crystal & symmetry & system & functional & result \\
\hline
tetragonal CaFeO2 & No. 113 & (001)-oriented surface, outermost layer Ca, subsurface 2 O, from the bulk band edges & r²SCAN+U & E_vac − E_CBM 0.1 eV \\
4H-SiC & P63mc & interstitial C next to interstitial H & HSE06 hybrid DFT & E_bind for Fermi energy at the valence band edge (> 0 is attractive) 0.09 eV; E_bind for Fermi energy at mid-gap (> 0 is attractive) 2.86 eV; E_bind for Fermi energy at the conduction band edge (> 0 is attractive) 1.20 eV; E_bind for neutral defects (> 0 is attractive) 3.62 eV \\